DFT results

| Formula | Space group | System | Functional | Remark | Surface formation energy [J/m^2] |
|---|---|---|---|---|---|
| (100) Cd31MnSe32 surface | P-1, triclinic | - | DFT (r2SCAN) | - | 0.30 |
| Zr8N5 | C2/m | (22-1) surface | DFT (r2SCAN) | - | 2.08 |
| Pd3Cu3Ga2 | Pmmm | (111) surface | DFT (r2SCAN) | - | 1.49 |
| (100) NaSrYWO6 surface | P2_1, monoclinic | - | DFT (r2SCAN) | - | 1.14 |
| (100) Ti6PtSb surface | Pm-3, cubic | - | DFT (r2SCAN) | - | 1.90 |
| (001) PrSi surface | Pnma, orthorhombic | - | DFT (r2SCAN) | - | 1.08 |
| (20-3) Ba15MnO4F24 surface | Cm, monoclinic | - | DFT (r2SCAN) | - | 0.38 |
| (111) NiGeSi surface | F-43m, cubic | nonmagnetic calculation | RPBE | - | 0.70 |
| (21-30) wurtzite MgTe surface | - | - | r²SCAN+rVV10 | - | 0.44 |
| (011) CoNi3Ge4 surface | Pm, monoclinic | nonmagnetic calculation | DFT-PBEsol | - | 1.60 |
| Zr4CoCu | I422 | (100) surface | DFT (r2SCAN) | - | 1.83 |
| (112) Sc2Ge surface | Pnma, orthorhombic | - | r²SCAN+rVV10 | - | 1.69 |
| CaPtGe2 | Immm | (100) surface | DFT (r2SCAN) | - | 1.03 |
| (51-2) La3Au7Ge4 surface | C2/m, monoclinic | - | DFT (r2SCAN) | perhaps lowered by a distortion | 0.83 |
| (021) LaMoO4 surface | C2/c, monoclinic | - | DFT (r2SCAN) | - | 0.85 |
| (11-20) CoZnSb2 surface | P-3m1, trigonal | nonmagnetic calculation | DFT (r2SCAN) | - | 0.85 |
| (0001) Cr2ZrO8 surface | P-3m1, trigonal | nonmagnetic calculation | DFT (r2SCAN) | - | 0.08 |
| (013) Zr3C2 surface | Fddd, orthorhombic | - | DFT (r2SCAN) | - | 1.87 |
| (111) Sc2TiIr5B2 surface | P4/mbm, tetragonal | - | DFT-PBEsol | - | 2.68 |
| (201) PtBiSb surface | P2_13, cubic | - | DFT (r2SCAN) | - | 0.82 |
| CaFe2I8 | P-3m1 | (01-12) surface | DFT (r2SCAN) | - | 0.07 |
| PtS | P42/mmc | (101) surface | DFT (r2SCAN) | - | 0.93 |
| (221) HfZn surface | Pm-3m, cubic | - | DFT (r2SCAN) | - | 2.08 |
| (101) YCuAs2 surface | P4/nmm, tetragonal | - | DFT (r2SCAN) | - | 1.05 |